DFT results

* inverse trirutile Cr<sub>2</sub>TeO<sub>6</sub>: HSE06 computed VBM–CBM gap 3.2 eV
* TaW4Mo4, (100) film, about 10 Å thick (on the ordered crystal's own axes): PBEsol computed VBM–CBM gap 0.0 eV
* NiIrSi [P4/nmm]: r²SCAN computed VBM–CBM gap 0.0 eV
* NiTi<sub>2</sub> [Fmmm]: HSE06 computed VBM–CBM gap 0.0 eV
* Al<sub>2</sub>CuPd<sub>6</sub> [Fmmm]: PBEsol computed VBM–CBM gap 0.0 eV
* YS2 [C2/m], (010) surface, 8.5 Å film: HISS+SOC computed VBM–CBM gap 3.3 eV
* AuScBaSe<sub>3</sub> [P2<sub>1</sub>/m]: HSE06 computed VBM–CBM gap 1.0 eV
* MgRb<sub>2</sub>ClBr<sub>3</sub> (100) [Immm], t<sub>film</sub> = 12.5 Å: HSE06 computed VBM–CBM gap 4.5 eV
* Nb<sub>2</sub>HfSi<sub>2</sub> (100) [P4/mbm], t<sub>film</sub> = 6.8 Å: PBEsol computed VBM–CBM gap 0.0 eV
* In<sub>2</sub>Ti<sub>6</sub>N (10-10) [P-3m1], t<sub>film</sub> = 15.3 Å: r2SCAN+D3(BJ)-ATM computed VBM–CBM gap 0.0 eV
* GaZnAg [I4mm]: HSE06 computed VBM–CBM gap 0.0 eV
* Zn<sub>2</sub>Ag<sub>2</sub>MgSr (11-20) [P-3m1], t<sub>film</sub> = 9.0 Å: HSE06 computed VBM–CBM gap 0.0 eV
* CsInBr3 [P-1], (010) surface, 7.5 Å film: HISS computed VBM–CBM gap 4.2 eV
* Y3RhGa3Sn2, (10-10) film, about 12 Å thick (on the ordered crystal's own axes): HSE12s computed VBM–CBM gap 0.0 eV
* NbRb<sub>2</sub>Br<sub>2</sub>I<sub>4</sub> [C2/m]: r²SCAN computed VBM–CBM gap 0.0 eV
* InAlAsSb [P3m1], (11-20) surface, 10.8 Å film: HSE06 computed VBM–CBM gap 1.4 eV
* LaRhGa3 [I4mm], (100) surface, 6.4 Å film: HISS computed VBM–CBM gap 0.0 eV
* ZnMgSSe [Pm]: LDA computed VBM–CBM gap 2.0 eV
* Al<sub>3</sub>CrLa<sub>3</sub>Ge<sub>2</sub> [P-62m]: HSE06 computed VBM–CBM gap 0.0 eV
* Al<sub>2</sub>LiNaSe<sub>4</sub> [I-4]: LDA+SOC computed VBM–CBM gap 2.6 eV
* Al<sub>3</sub>Ga<sub>2</sub>Sb<sub>5</sub> [Cm]: PBEsol+D3(BJ) computed VBM–CBM gap 0.9 eV
* AgAu3Sn [Cm]: WC computed VBM–CBM gap 0.0 eV
* CsKH2Br4 [I422]: HSE06 computed VBM–CBM gap 5.5 eV
* SnRh<sub>2</sub>Y (100) [I4/mmm], t<sub>film</sub> = 4.5 Å: HSE06 computed VBM–CBM gap 0.0 eV
* Al<sub>4</sub>CoRu<sub>3</sub> (100) [I4/mmm], t<sub>film</sub> = 8.3 Å: HSE06 computed VBM–CBM gap 0.0 eV
* Ga<sub>7</sub>AlGe<sub>4</sub>O<sub>20</sub> [P2]: PBEsol computed VBM–CBM gap 2.6 eV
* BaPd2Sb2 [P4/nmm], (100) surface, 4.7 Å film: PBEsol computed VBM–CBM gap 0.0 eV
* Sc<sub>3</sub>TeSe (010) [P2<sub>1</sub>/m], t<sub>film</sub> = 3.9 Å: LDA computed VBM–CBM gap 0.0 eV
* AlGaS<sub>3</sub> [Cmc2<sub>1</sub>]: TASK computed VBM–CBM gap 3.8 eV
* NbZr<sub>3</sub>N<sub>3</sub> (001) [Cmcm], t<sub>film</sub> = 11.5 Å: PBEsol computed VBM–CBM gap 0.0 eV
* Sn<sub>2</sub>AuPdLa [P4/nmm]: HSE12 computed VBM–CBM gap 0.0 eV
* AlGa<sub>2</sub> (001) [P4/mmm], t<sub>film</sub> = 12.2 Å: r2SCAN+D3(BJ) computed VBM–CBM gap 0.0 eV